- cubic SrPdSi [P213], (001) surface, 9.7 Å film: vdW-DF mean density of states in a window of roughly ±0.2 eV centred on E_F 0.587 states/eV per atom
- monoclinic Ti3TaNb [C2/m]: HISS mean density of states in a window of roughly ±0.2 eV centred on E_F 0.776 states/eV per atom
- Au3O4 [P21/c], (001) surface, 8.1 Å film: DFT-LDA mean density of states in a window of roughly ±0.2 eV centred on E_F 0.918 states/eV per atom
- monoclinic IrNiSe4 [C2/m], two-dimensional crystal, 3 layers: rVV10 mean density of states in a window of roughly ±0.2 eV centred on E_F 0.616 states/eV per atom
- rhombohedral Ti2TaMo2 [R-3m], (0001) surface, 4.6 Å film: LDA (VWN) mean density of states in a window of roughly ±0.2 eV centred on E_F 1.018 states/eV per atom
- tetragonal Zr2Co2Au [P4/mbm], (100) surface, 10.4 Å film: r2SCAN meta-GGA mean density of states in a window of roughly ±0.2 eV centred on E_F 1.039 states/eV per atom
- LaIrAl, (010) surface slab, about 8 Å thick (on the ordered crystal's own axes): r2SCAN meta-GGA mean density of states in a window of roughly ±0.2 eV centred on E_F 0.648 states/eV per atom
- cubic plutonium monotelluride [Fm-3m], (110) surface, 8.7 Å film: PBEsol+SOC mean density of states in a window of roughly ±0.2 eV centred on E_F 3.556 states/eV per atom, max. atomic spin moment m_s 5.267 Bohr magnetons, maximum on-site orbital magnetic moment (absolute value) 2.491 Bohr magnetons
- tetragonal Pd2In3 [P4/mbm], (100) surface, 3.6 Å film: DFT (PBEsol) (remark: doubtful) mean density of states in a window of roughly ±0.2 eV centred on E_F 0.596 states/eV per atom
- Y4SiAs2Se [I-4m2]: DFT-LDA mean density of states in a window of roughly ±0.2 eV centred on E_F 0.172 states/eV per atom
- MnAuAg [I4mm]: DFT (PBEsol) mean density of states in a window of roughly ±0.2 eV centred on E_F 0.316 states/eV per atom, ⟨v_F⟩ 7.674 10⁵ m/s, DOS spin polarization near E_F -5.82 %, max. atomic spin moment m_s 3.906 Bohr magnetons
- hexagonal Y2RhGa3 [P63/mmc], (10-10) surface, 4.7 Å film: r2SCAN meta-GGA mean density of states in a window of roughly ±0.2 eV centred on E_F 0.826 states/eV per atom
- Nb3MoRu2 [P4/mmm], (110) surface, 9.0 Å film: rev-vdW-DF2 (remark: doubtful) mean density of states in a window of roughly ±0.2 eV centred on E_F 0.882 states/eV per atom
- LaIrAl2 [Cmcm]: EV93 mean density of states in a window of roughly ±0.2 eV centred on E_F 0.697 states/eV per atom
- cubic HfRhPdSn [F-43m]: v2-sregTM mean density of states in a window of roughly ±0.2 eV centred on E_F 0.575 states/eV per atom, ⟨v_F⟩ 3.849 10⁵ m/s
- GeSeTe [C2/m], sheet, 2 layers: HSE06+D3(BJ) mean density of states in a window of roughly ±0.2 eV centred on E_F 0.370 states/eV per atom
- Sr2Zn6Ga3, (10-10) film, about 13 Å thick (on the ordered crystal's own axes), with Tl for the outermost Ga: HSE06 hybrid DFT mean density of states in a window of roughly ±0.2 eV centred on E_F 0.285 states/eV per atom
- tetragonal WNi8 [I4/mmm]: WC mean density of states in a window of roughly ±0.2 eV centred on E_F 1.232 states/eV per atom
- monoclinic Pt2Pd5 [C2/m]: HSE06 hybrid DFT mean density of states in a window of roughly ±0.2 eV centred on E_F 1.291 states/eV per atom
- hexagonal Mg3Y3AuCu2 [P-62m], (10-10) surface, 12.8 Å film: HSE06 hybrid DFT mean density of states in a window of roughly ±0.2 eV centred on E_F 0.713 states/eV per atom
- CoCrP2 [P21/m]: MS-B86bl mean density of states in a window of roughly ±0.2 eV centred on E_F 0.581 states/eV per atom
- tetragonal TaCuZn2 [P4mm], (110) surface, 4.0 Å film: vdW-DF-cx mean density of states in a window of roughly ±0.2 eV centred on E_F 0.635 states/eV per atom
- Ta2Ru3 [I4/mmm], (110) surface, 6.7 Å film: rMS-RPBEl mean density of states in a window of roughly ±0.2 eV centred on E_F 1.150 states/eV per atom
- tetragonal ZnAl [P4/nmm], (100) surface, 7.0 Å film: DFT (PBEsol) (remark: doubtful) mean density of states in a window of roughly ±0.2 eV centred on E_F 0.415 states/eV per atom
- hexagonal MgYTl [P-62m], (10-10) surface, 6.5 Å film: DFT (PBEsol) mean density of states in a window of roughly ±0.2 eV centred on E_F 1.113 states/eV per atom
- Cr2Te2BrI [Pmm2], sheet, 2 layers: r2SCAN+D3(BJ) mean density of states in a window of roughly ±0.2 eV centred on E_F 0.187 states/eV per atom, DOS spin polarization near E_F 69.37 %, max. atomic spin moment m_s 3.264 Bohr magnetons
- HfAuIn [P-6m2], (11-20) surface, 7.0 Å film: r2SCAN+rVV10 mean density of states in a window of roughly ±0.2 eV centred on E_F 0.780 states/eV per atom
- monoclinic V2Pd5 [C2/c], (001) surface, 3.5 Å film: TASK mean density of states in a window of roughly ±0.2 eV centred on E_F 0.741 states/eV per atom, DOS spin polarization near E_F 79.37 %, max. atomic spin moment m_s 2.550 Bohr magnetons
- rhombohedral SrNiCu2Ga4 [R-3m], (10-10) surface, 5.9 Å film: r2SCAN meta-GGA mean density of states in a window of roughly ±0.2 eV centred on E_F 0.367 states/eV per atom
- trigonal SrLaPd2As2 [P-3m1], (11-20) surface, 6.5 Å film: r2SCAN meta-GGA mean density of states in a window of roughly ±0.2 eV centred on E_F 0.822 states/eV per atom
- L21 Zr2TiAl, (110) surface, 4.8 Å film: TM mean density of states in a window of roughly ±0.2 eV centred on E_F 1.515 states/eV per atom, DOS spin polarization near E_F 17.98 %, max. atomic spin moment m_s 0.959 Bohr magnetons
- tetragonal Zr2Ir [I4/mcm], (101) surface, 10.6 Å film: DFT (PBEsol) mean density of states in a window of roughly ±0.2 eV centred on E_F 1.165 states/eV per atom